First-principles data

gaseous AsH2(NEtMe), name: (ethylmethylamino)arsine by binary-encounter-Bethe (BEB) theory on Hartree-Fock orbitals with an ωB97M-V threshold (remark: not checked against measurements) -> total electron-impact ionization cross section at 10 eV 0.302 Å², total electron-impact ionization cross section at 12 eV 1.02 Å², total electron-impact ionization cross section at 15 eV 2.44 Å², total electron-impact ionization cross section at 20 eV 5.73 Å², total electron-impact ionization cross section at 30 eV 10.5 Å², total electron-impact ionization cross section at 50 eV 14.3 Å²
Al- and Nb-codoped o-Hf0.5Zr0.5O2 (Pca2₁), Al at 12.5% and Nb at 12.5% of the cation sublattice, stress-free cell, one SQS of composition Hf12Zr12Al4Nb4O64, uniform +P to -P reversal, polar ↔ spacer layers by PBEsol (remark: not checked against measurements) -> energy barrier for polarization reversal 29.7 meV per formula unit, ΔE(reversed − initial), same dopant site occupancy 9.1 meV per formula unit, Psp (half the switching charge along c) 39.9 μC cm⁻²
hydroxylated monoclinic ZrO2(-111), with 4.5 bridging OH per nm², MoO2Cl2 adsorbed on a full inhibitor layer of butanethiol (bound by BuSH + OH* → C4H9S* + H2O; 3.0 per nm²), less one molecule per cell,, 1.33 nm² cell by r2SCAN+rVV10 -> shortest Mo–O distance between the molecule and the surface (Mo in the molecule, O in the surface) 2.22 Å, shortest Cl–Zr distance between the molecule and the surface (Cl in the molecule, Zr in the surface) 2.69 Å, minimum Mo(molecule)–S(inhibitor) distance 2.46 Å, precursor Mo height relative to the top of the undisturbed layer (highest heavy atom) -2.9 Å, q_Bader of the adsorbed molecule -0.38 e
alpha-alumina (R-3c), C interstitial, total spin moment of 0 μB in the 0 charge state and 1 μB in the -1 charge state by DD-r2SCAN (remark: a lower electronic state was found; such values missed their lab check) -> emission FWHM at 0 K for electron capture in charge state 0 0.77 eV, 0 K emission peak width (FWHM) for capture of a VBM hole by the -1 charge state 0.80 eV
dipolar dissociation (DD) channel e⁻ + MnO2 → O⁻ + [MnO]⁺ + e⁻ (gas phase) by PBE0-D3(BJ)//ωB97X-D3(BJ) (remark: not checked against measurements) -> thermochemical threshold at 0 K 11.11 eV
zincite (zinc oxide), Pt at the Zn position, charge +1, spin 1/2, about Cs symmetry, nucleus: Zn with 4 O at 1.96 to 2.01 Å, 3.05 Å from the atom with the most spin, mean of 2 alike by r2SCAN on HSE06 geometries -> ⁶⁷Zn electric quadrupole coupling e²qQ/h 7.84 MHz, integrated spin magnetization in the atom's Voronoi volume 0.011 electrons
amorphous 2:1:2 indium-gallium-zinc oxide, O atom (bonded to 1 In and 3 Zn; 3.04 Å from the defect) at interstitial H (charge -1; as H on metal; nearest metals In at 1.9 Å, In at 2.0 Å, Zn at 3.1 Å, Zn at 3.2 Å and In at 3.3 Å) by r²SCAN (remark: not checked against measurements; a learned potential made the glass; the structure isn't a minimum in HSE06; usually not the lowest form at this charge; without the cell's charged background, about 0.2 eV higher per unit of positive charge; with the core hole its sign may differ) -> initial-state O 1s core-level binding energy shift relative to the O average in the defect-free film 0.07 eV, initial-state ΔBE(O 1s) vs. the same atom without the defect 0.07 eV
CH3NH2 adsorbed on Si-terminated ZrSi2(021) (axes c < a < b) by rev-vdW-DF2 (remark: this method missed its lab check) -> adsorption energy E_ads (negative = bound) -1.07 eV, E_f [CH4(g)/NH3(g)/H2(g) reference] -0.04 eV